Computed values

| crystal | symmetry | system | functional | remark | magnetic moment per atom [Bohr magnetons per atom] |
|---|---|---|---|---|---|
| Ta5VCo10 | Immm, orthorhombic | (001)-plane biaxial strain: +3% | r²SCAN | doubtful: it relaxed to a cell whose proportions differ from the given one's by over 8% | 0.57 |
| URuGa5 | P4/mmm, tetragonal | - | TM | not the ground state | 0.26 |
| CaTiSeO6 | P-31m, trigonal | - | vdW-DF | doubtful: a missing or small moment may come from starting with too little spin, or none | 0.00 |
| D03 Fe3Ga | Fm-3m | - | WC | - | 1.48 |
| MnRuBr6 | C2/m, monoclinic | (010)-plane biaxial strain: -1.6% | rev-vdW-DF2 | - | 0.68 |
| IrRhNiAg | Cmm2 | - | LDA | - | 0.00 |
| HfZrVTe6 | Cm | spins alternating (010) planes | HSE06+D3(BJ) | - | 0.00 |
| BaMnOsO6 | P312 | -1.5% biaxial strain in the (0001) plane | PBEsol+U | - | 0.56 |
| CuMn2InS4 | I-42m, tetragonal | - | r²SCAN+rVV10 | - | 0.00 |
| UNi2Si2 | P4/nmm, tetragonal | - | PBEsol | not the ground state | 0.32 |
| CoZn | P4/mmm, tetragonal | - | vdW-DF-cx+SOC | doubtful | 0.54 |
| Cu2FeAlO4 | P-3m1, trigonal | - | HSE06 | - | 0.12 |
| Zr2PdMn3Al2 | P3m1, trigonal | (10-10)-plane biaxial strain: -0.8% | HSE06 | - | 1.28 |
| Ni8N | Fm-3m, cubic | uniaxial strain ∥ [001]: +1.5%, transverse dimensions constant | rMS-RPBEl | - | 0.36 |
| VSn2Pt2Se10 | P-3m1, trigonal | - | r²SCAN+D3(BJ) | - | 0.08 |
| RuAgF6 | R-3, rhombohedral | - | SCAN | doubtful: the run may have ended in a false, metastable or unconverged electronic or spin state | 0.06 |